Computed values

Crystal	Case	Theory	Remark	H–O bond length of the newly formed bond in the product [Å]
amorphous SiO2 with a methylated surface, used as a model of SiOCH, having 2.8 Si-CH3 and 1.4 OH per square nanometer	reaction C3H9Si* + HNMe2 → C5H15NSi + H* (HNMe2 = dimethylamine) at a full inhibitor layer of (dimethylamino)trimethylsilane (bound by SiMe3(NMe2) + H* → SiC3H9* + C2H7N; 0.7 per nm²), 1.45 nm² cell	r²SCAN+rVV10	one patch of a glass that a learned potential made; the slab may have a lower form	0.96